DFT results

compound, space group, theory, result
Ni₂Si₃, P-3m1, DFT (r2SCAN), D_calc 5.39 g/cc; energy relative to the most stable decomposition products 205 meV atom⁻¹; cohesive energy (E_coh) 4.86 eV per atom; D(EF) 0.43 per eV per atom
CdCu₄Zr (100) surface, F-43m, DFT (r2SCAN), WF 4.46 eV
Sn₂Fe₆N, I4/mmm, DFT (r2SCAN), D_calc 8.43 g/cc; cohesive energy (E_coh) 4.27 eV per atom; D(EF) 0.505 per eV per atom
CoSmGe₂, Immm, DFT (r2SCAN), bulk modulus B 114 GPa